Computed values

compound & system & method & remark & C_Q(¹⁷O) [MHz] \\
\hline
amorphous InGaZnO4 (cooled at 270 K/ps) & O atom (bonded to 1 Ga and 2 Zn; 2.74 Å from the defect) at an O vacancy holding one H (charge +1; as H on metal; the missing O was bonded to 1 Ga and 3 Zn; nearest metals Ga at 1.8 Å, Zn at 2.1 Å, Zn at 2.3 Å, Zn at 2.8 Å and Zn at 2.9 Å) & HSE06 on r2SCAN geometries & such values missed their lab check; a learned potential made the glass & 4.75 \\